Relaxed structures from a DFT study of one impact of a neutral 5 eV H atom on bare monoclinic HfO2(-111); incident along the normal, on a line that passes 0.80 Å from O 1.2 Å below the top and 1.59 Å from Hf 1.2 Å below the top

They can include metastable forms, forms that only their symmetry keeps from distorting, and reference structures, such as a clean host or a free molecule. Many lattices were held, and may come from another functional. Learned potentials proposed many of the starting structures, and made any amorphous part.

A slab after an impact (1 H, 48 Hf and 96 O atoms, net moment 1 μB), relaxed in r2SCAN with the first 27 atoms held:
145
Lattice="11.8704 0 0 -4.9449 11.0328 0 0 0 26" pbc="T T F"
O 7.925 3.174 2
O 2.319 6.852 2
O -3.286 10.529 2
O 10.59 0.416 2.448
O 4.985 4.093 2.448
O -0.62 7.771 2.448
O 4.385 0.5 2.553
O -1.22 4.177 2.553
O 5.045 7.855 2.553
O 8.164 0.628 2.949
Hf 9.442 2.306 2.904
O 2.559 4.306 2.949
Hf 3.837 5.984 2.904
O -3.046 7.983 2.949
Hf -1.768 9.662 2.904
O 1.771 1.988 3.136
O 8.036 5.665 3.136
O 2.431 9.343 3.136
Hf 3.791 2.556 3.16
Hf -1.815 6.234 3.16
Hf 4.451 9.911 3.16
Hf 6.25 0.095 3.445
Hf 0.579 0.316 3.425
Hf 0.645 3.773 3.445
Hf 6.844 3.994 3.425
Hf 6.911 7.45 3.445
Hf 1.239 7.671 3.425
O 5.832 2.098 3.944
O 0.225 5.775 3.947
O 6.49 9.453 3.947
O -0.574 2.204 4.156
O 5.691 5.881 4.153
O 0.085 9.558 4.155
O 8.523 3.062 4.498
O 2.914 6.737 4.499
O -2.69 10.416 4.498
O 3.731 2.9 5.125
O -1.874 6.582 5.128
O 4.39 10.26 5.128
O 6.642 0.161 5.506
O 1.037 3.839 5.505
O 7.303 7.516 5.505
O 0.235 0.269 5.739
O 6.503 3.948 5.738
O 0.896 7.625 5.742
Hf 5.482 2.024 6.06
Hf -0.121 5.701 6.063
Hf 6.141 9.379 6.061
O 4.216 0.412 6.221
O -1.388 4.089 6.223
O 4.874 7.769 6.219
Hf -0.275 2.247 6.285
Hf 5.99 5.926 6.282
Hf 0.384 9.603 6.285
Hf 8.534 3.493 6.492
Hf 2.926 7.17 6.496
Hf -2.678 10.847 6.491
O 9.659 1.672 6.594
O 4.055 5.351 6.59
O -1.551 9.026 6.593
Hf 8.389 0.094 6.768
Hf 2.788 3.774 6.76
Hf -2.819 7.448 6.767
O 1.784 1.817 7.068
O 8.056 5.497 7.07
O 2.446 9.177 7.072
O 7.233 1.924 7.285
O 1.628 5.6 7.292
O -3.978 9.279 7.285
O 4.47 2.842 7.628
O -1.142 6.512 7.635
O 5.125 10.2 7.632
O -0.232 2.675 8.329
O 6.04 6.36 8.318
O 0.426 10.028 8.326
O 8.866 3.587 8.688
O 3.263 7.271 8.684
O -2.341 10.945 8.687
O 8.047 0.017 8.903
O 2.452 3.684 8.873
O -3.158 7.372 8.902
Hf 1.447 1.737 9.193
Hf 7.712 5.419 9.193
Hf 2.105 9.091 9.195
O 0.836 7.513 9.344
O 0.178 0.164 9.353
O 6.439 3.842 9.355
Hf 7.564 2.021 9.477
Hf 1.97 5.687 9.5
Hf -3.641 9.375 9.478
Hf 4.501 3.275 9.67
Hf -1.091 6.95 9.67
O 6.286 8.787 9.749
Hf 5.168 10.629 9.671
O 5.617 1.428 9.753
O 0.026 5.097 9.767
Hf -1.25 3.486 9.895
Hf 5.018 7.175 9.884
Hf -0.588 10.845 9.892
O 9.596 1.572 10.218
O 4.033 5.266 10.188
O -1.607 8.925 10.213
O -2.4 5.354 10.44
O 3.861 9.038 10.441
O 3.19 1.677 10.451
O 0.489 2.579 10.845
O 6.773 6.289 10.823
O 1.16 9.954 10.833
H 2.185 4.04 11.156
O 7.575 2.466 11.473
O 2.02 6.278 11.467
O -3.629 9.806 11.475
O 4.776 3.32 11.799
O -0.789 7.004 11.798
O 5.475 10.682 11.799
O 10.271 3.414 12.007
O 4.675 7.101 11.998
O -0.934 10.768 12.004
Hf 9.257 1.532 12.541
Hf 3.589 1.734 12.511
Hf 3.647 5.219 12.532
Hf -2.016 5.426 12.494
Hf -1.945 8.88 12.538
Hf 4.25 9.105 12.495
Hf 0.423 2.94 12.819
Hf 6.706 6.64 12.785
O -3.142 7.211 12.809
Hf 1.105 10.319 12.795
O 3.12 10.899 12.8
O 1.664 1.197 12.999
O 2.468 3.51 12.978
O 7.939 4.891 13.012
O 2.343 8.592 13.045
Hf 6.65 3.219 13.069
Hf 1.049 6.92 13.08
Hf -4.555 10.56 13.075
O 5.445 1.347 13.407
O -0.151 5.024 13.396
O 6.103 8.7 13.412
O 5.502 5.105 13.51
O -0.091 8.783 13.54
O 11.108 1.426 13.559
O 8.164 2.342 13.973
O 2.569 6.03 13.968
O -3.036 9.685 13.974
